formula & case & functional & remark & base-10 logarithm of the forward reaction rate constant in s⁻¹ at 200 °C & base-10 logarithm of the forward reaction rate constant in s⁻¹ at 300 °C & base-10 logarithm of the forward reaction rate constant in s⁻¹ at 400 °C & base-10 logarithm of the per-site reverse rate constant in s⁻¹ at 300 °C and unit coverages \\
\hline
dissociation of adsorbed SiH into adsorbed H and Si on Mo(110) with 7.1 preadsorbed SiCl per nm² & supercell area of 1.12 nm² & harmonic transition-state theory on rev-vdW-DF2 & this method missed its lab check on clean surfaces' barriers; the barrier may be far too high, as the top wasn't joined to the reactant; no saddle, as the path falls straight to the products & -5.5 & -2.2 & 0.1 & 3.4 \\
Ru(10-11) surface reaction Ru(acac)3* → Ru(CH$_{3}$C(O)CHC(CH$_{2}$)O)(acac)2* + H* & acac: acetylacetonate & harmonic transition-state theory on rev-vdW-DF2 & this method missed its lab check on barriers; close to its periodic image, so may depend on the cell's size; the barrier may be far too high, as the path may not begin at the reactant's lowest pose & 8.6 & 9.4 & 10.0 & 3.2 \\